Calculated properties

At the MVS level, NbRh3B (Pm-3m) shows a DOS near E_F (about ±0.2 eV) of 1.282 states/eV per atom.
At the DFT (PBEsol) level, Cu5Sn4 (I4/mmm) shows a DOS near E_F (about ±0.2 eV) of 0.383 states/eV per atom.
At the DFT-LDA level, TbSF (P4/nmm) shows a DOS near E_F (about ±0.2 eV) of 3.813 states/eV per atom, an electron spin polarization in an energy window around E_F of -100 % and a maximum atom-resolved spin moment of 5.876 μ_B.
According to DFT (PBEsol), HfTaCSi (R3m) has a DOS near E_F (about ±0.2 eV) of 0.564 states/eV per atom and a mean Fermi speed of 4.405 10⁵ m/s.
According to r2SCAN+SOC, CuAuSn (I4/mmm) (+3% biaxial strain in the (001) plane, other dimensions held) has a DOS near E_F (about ±0.2 eV) of 0.311 states/eV per atom, a strain-induced change in total energy of 19.25 meV atom⁻¹ and a ⟨σ_∥⟩ (tension positive) of 5.206 GPa.
At the DFT (PBEsol) level, HfTaW2C4 (C2/m) shows a DOS near E_F (about ±0.2 eV) of 0.230 states/eV per atom.
According to vdW-DF-C09, HfTiSSe3 (Pm) (+4.5% shear, axes [010] and [100]) has a DOS near E_F (about ±0.2 eV) of 0.127 states/eV per atom.
At the r2SCAN meta-GGA level, epsilon-dititanium nitride (P4_2/mnm) (-1.5% [001] uniaxial strain) shows a DOS near E_F (about ±0.2 eV) of 0.447 states/eV per atom, a strain-induced change in total energy of 3.789 meV atom⁻¹ and an applied uniaxial stress (σ > 0 for tension) of -6.657 GPa.
At the r2SCAN meta-GGA level, PtSbSe (P3m1) shows a DOS near E_F (about ±0.2 eV) of 0.414 states/eV per atom, a mean Fermi speed of 7.226 10⁵ m/s and an E − E(P213) of 84.77 meV atom⁻¹.
At the vdW-DF3-opt2 level, ordered Mo1.5W1.5Si (R32) (+1% (0001) biaxial strain) shows a DOS near E_F (about ±0.2 eV) of 0.469 states/eV per atom.
At the optB86b-vdW+SOC level, Ba2PtNiSb2 (P-6m2) shows a DOS near E_F (about ±0.2 eV) of 0.933 states/eV per atom, a maximum atom-resolved spin moment of 0.149 μ_B and a maximum absolute m_orb over all atomic sites of 0.023 μ_B.
According to DFT (PBEsol), Ca2Pd6Ga (C2/m) (+2% [100] uniaxial strain) has a DOS near E_F (about ±0.2 eV) of 0.366 states/eV per atom, a strain-induced change in total energy of 2.294 meV atom⁻¹ and an applied uniaxial stress (σ > 0 for tension) of 2.079 GPa.
At the r2SCAN+SOC level, Mo2GaC (R-3m) shows a DOS near E_F (about ±0.2 eV) of 0.953 states/eV per atom and a mean Fermi speed of 3.697 10⁵ m/s.
At the WC level, NiAgPd2In2 (P3m1) shows a DOS near E_F (about ±0.2 eV) of 0.447 states/eV per atom.
At the DFT-LDA level, VWSe2Te2 (P-6m2) shows a DOS near E_F (about ±0.2 eV) of 0.540 states/eV per atom, an electron spin polarization in an energy window around E_F of -0.91 % and a maximum atom-resolved spin moment of 0.543 μ_B.
At the r2SCAN meta-GGA level, SrAuCdGe2 (I-4m2) shows a DOS near E_F (about ±0.2 eV) of 0.218 states/eV per atom.